Computed values

formula	symmetry	system	theory	remark	result
tetragonal ordered AlAs₀.₄Sb₀.₆	I4̄m2	biaxially strained by +1% in the (001) plane	PBE+D3(BJ)	-	softest optical mode frequency at q = 0 (negative if unstable) 55.06 1/cm
orthorhombic ordered W₀.₅Mo₀.₅N	Pmm2	biaxially strained by -3% in the (100) plane, cell otherwise fixed	DFT (PBE)	-	mean nearest-neighbour (NN) spacing 2.134 Å; minimum first-shell distance around N 2.114 Å; longest N–X distance (X = first-shell neighbor) 2.163 Å
orthorhombic ordered MoS₀.₅Te₁.₅	Imm2	biaxially strained by -0.5% in the (010) plane	rev-vdW-DF2	doubtful	electron effective mass 0.58 m₀
hexagonal titanium cadmium tin carbide Ti₄CdSnC₂	P6̄m2	biaxially strained by +1.2% in the (0001) plane	DFT-LDA	-	ε_zz (z normal to the (0001) plane) -0.619 %